Sr2MgHg3 (space group Cm) by r2SCAN => mean Hg-site bond distance (CN = 10) 3.327 angstrom